DFT (r2SCAN) predicts that NiFe2MnN (P4/mmm) has an imaginary part of the interband dielectric function at 3 eV of 16 and an imaginary part of the interband dielectric function at 5 eV of 8.1.
DFT (r2SCAN) gives IrRhTi4 (P4/mmm) a N(EF) of 0.38 per eV per atom.
DFT (r2SCAN) gives Ti5Ta2Nb4 (C2/m) a computed Eg of 0.00 eV.
DFT (r2SCAN) predicts that AgBSe2 (P21) has an Ag 4d electron count per atom (filled states) of 9.8, an occupied Ag 4d band center relative to the valence band maximum of -3.77 eV, a B 2p electron count per atom (filled states) of 2.3, a Se 4p electron count per atom (filled states) of 4.4 and an occupied Se 4p band center relative to the valence band maximum of -3.47 eV.
DFT (r2SCAN) gives Ru7Ta (P-6m2) an imaginary part of the interband dielectric function at 3 eV of 26 and an imaginary part of the interband dielectric function at 5 eV of 13.
DFT (r2SCAN) gives ordered Cs0.5Rb0.5ReO4 (R-3m) an ab-plane hole mass of 10 m_e and a c-axis hole mass mh,c of 3.6 m_e.
DFT (r2SCAN) predicts that Cr8Mn3NiS16 (R3m) has a magnetization of 0.62 T.
r2SCAN+U predicts that La2NiGaO6 (C2/m) has a Ni atomic magnetic moment μ(Ni) of 1.06 Bohr magnetons.
DFT (r2SCAN) predicts that MnZr5 (C2/m) has an average Bader volume per Zr atom of 21.6 Å3 and an average Bader volume per Mn atom of 22.1 Å3.
r2SCAN+rVV10 predicts that UAgTlS3 (Cmcm) has a U atomic magnetic moment μ(U) of 1.92 Bohr magnetons.
DFT (r2SCAN) gives Ga2Ru2Mg (P4/mbm) a reflectance at a wavelength of 450 nm of 36 %, a reflectance at a wavelength of 550 nm of 47 %, a reflectance at a wavelength of 633 nm of 58 % and a reflectance at a wavelength of 650 nm of 59 %.
r2SCAN+rVV10 gives barium hexachloroplatinate(IV) (C2/c) a principal component of the electric field gradient at the barium site of -2.93 ×10²¹ V/m², a quadrupole asymmetry parameter for barium of 0.38, a Ba NQCC (absolute value) of 16.7 MHz and a highest NQR transition frequency for Ba of 8.57 MHz.
hybrid DFT (HSE06) predicts that AgSbO7Se2 (Cmcm) has a computed Eg of 3.27 eV.
hybrid DFT (HSE06) predicts that Sc4O4S3 (Amm2) has a computed Eg of 2.59 eV.
DFT (r2SCAN) predicts that rubidium hexafluoroplumbate(IV) (P-3m1) has a ratio of bulk modulus to shear modulus of 1.93, a longitudinal wave speed cL of 3.00 km s⁻¹, a transverse elastic wave velocity vt of 1.66 km s⁻¹, a mean sound speed of 1.85 km s⁻¹, a Debye temp. of 212 K and a κph,min of 0.52 W/m-K.
DFT (r2SCAN) gives CoLu3 (Pnma) a bulk modulus −V(∂P/∂V) of 56.9 GPa.